Computed values

| Compound | Case | Functional | Remark | Core-level Hf 4f7/2 binding-energy shift (relative to the substrate's own line) [eV] |
|---|---|---|---|---|
| bare m-HfO₂(-111) surface | surface Hf atom (bonded to 6 O, and to I of the adsorbate; 1.4 Å below the adsorbate-free surface's top heavy atom; one of 4 alike) beside reacted TiI4 (split into I3Ti (on Hf and O) and I (on Hf)), coverage 0.76 per nm² | HSE06 ΔSCF on r²SCAN+rVV10 geometries | its lab check passed, but had no case like this; other products may be lower; less sure for a transition metal in a compound | 0.18 |